{"compound": "densified vitreous SiO2", "system": "reaction Si-O + HCl → Si-Cl + H-O of one molecule with one Si-O bond, at the bond with the lowest transition state found", "method": "rev-vdW-DF2 on r2SCAN+rVV10 geometries", "remark": "barely checked against measurements; the glass is a bond-switching model; probably about 0.2 eV too low, to judge by coupled cluster on molecules; a higher saddle may lie on the way", "barrier height from the molecule's lowest-energy configuration adjacent to the bond [eV]": 0.61}
{"compound": "interstitial O near SiO2 on Si-strained Si0.75Ge0.25(001)", "system": "1.7 Å into the Si0.75Ge0.25 from interface 1, bonded to 3 Si at charge +2, bonded to 2 Si at charge 0, Fermi level at the VBM of Si0.75Ge0.25, against O2 molecules", "method": "HSE06", "remark": "one site in one model; its rebonding leaves an atom further out short of a bond; not checked against measurements", "ΔE_f, charge state +1 [eV]": -2.95}